MgO [Fm-3m], Zr on Mg's site, charge 0, spin 1, about D4h symmetry, nucleus: Mg with 6 O at 2.10 to 2.13 Å, 3.0 Å from the atom with the most spin, mean of 8 alike by PBEsol on HSE06 geometries (remark: a mean over unlike nuclei or directions; the isotropic part lacks core polarization) => isotropic hyperfine constant a(²⁵Mg) -0.94 MHz, ²⁵Mg axial hyperfine parameter b (A∥ = a + 2b) -0.18 MHz